First-principles data

trigonal Zn3SeTe2 (P3m1); Stillinger-Weber (force field); K0 70 GPa
tetragonal Ga2AlSbAs2 (I-4m2); PET-MAD-S 1.6 (machine-learned potential); K0 62 GPa
orthorhombic Ba3ZrSn2O9 (Cmmm); SevenNet-0 (machine-learned potential); K0 143 GPa
tetragonal Cd2ZnS3 (I-4m2); Stillinger-Weber (force field); K0 69 GPa